{"formula": "VMoS2Se2", "sg": "P3m1", "case": "ε_biax = +0.75% in the (0001) plane", "xc": "PBE+D3(BJ)", "cell length a [Å]": 3.238, "lattice parameter c [Å]": 12.09, "mass density [g/cm³]": 5.579, "average nearest-neighbour interatomic distance [Å]": 2.421, "shortest V–neighbor distance in the first coordination shell [Å]": 2.345, "maximum first-shell V–neighbour separation r_max [Å]": 2.493}
{"formula": "Sr2ZrRuO6", "sg": "P4/mmm", "case": "uniaxial strain ∥ [001]: -1.5%", "xc": "DFT (PBEsol)", "cell length a [Å]": 5.709, "lattice parameter c [Å]": 3.937, "mass density [g/cm³]": 5.998, "average nearest-neighbour interatomic distance [Å]": 2.141, "shortest Ru–neighbor distance in the first coordination shell [Å]": 1.968, "maximum first-shell Ru–neighbour separation r_max [Å]": 1.975}
{"formula": "Sn4SiC3", "sg": "Pmm2", "case": "under 1.5 GPa", "xc": "rVV10", "cell length a [Å]": 3.010, "cell parameter along the b axis [Å]": 3.525, "lattice parameter c [Å]": 14.34, "mass density [g/cm³]": 5.880, "average nearest-neighbour interatomic distance [Å]": 2.230, "shortest Sn–neighbor distance in the first coordination shell [Å]": 2.119}
{"formula": "MgCoIr3O8", "sg": "P63mc", "xc": "PBE+U", "cell length a [Å]": 6.181, "lattice parameter c [Å]": 9.230}
{"formula": "Tb3Al", "sg": "Pm-3m", "case": "uniaxial strain ∥ [111]: -2%", "xc": "DFT (PBE)", "cell length a [Å]": 4.720, "mass density [g/cm³]": 7.960, "average nearest-neighbour interatomic distance [Å]": 3.311, "shortest Al–neighbor distance in the first coordination shell [Å]": 3.311, "maximum first-shell Al–neighbour separation r_max [Å]": 3.363, "mean ε_trans [%]": 0.371}
{"formula": "NbW6", "sg": "Fmmm", "xc": "DFT (PBE)", "cell length a [Å]": 3.198, "cell parameter along the b axis [Å]": 4.524, "lattice parameter c [Å]": 31.71, "mass density [g/cm³]": 17.32, "average nearest-neighbour interatomic distance [Å]": 2.752, "shortest W–neighbor distance in the first coordination shell [Å]": 2.746}
{"formula": "InNbS4", "sg": "P-6m2", "xc": "PBE+D3(BJ)", "cell length a [Å]": 3.400, "lattice parameter c [Å]": 12.01, "mass density [g/cm³]": 4.639, "average nearest-neighbour interatomic distance [Å]": 2.544, "shortest Nb–neighbor distance in the first coordination shell [Å]": 2.489, "maximum first-shell Nb–neighbour separation r_max [Å]": 2.489}
{"formula": "WMoN2Cl2", "sg": "P-6m2", "xc": "PBE+D3(BJ)", "cell length a [Å]": 2.978, "lattice parameter c [Å]": 10.62, "mass density [g/cm³]": 7.707, "average nearest-neighbour interatomic distance [Å]": 2.282}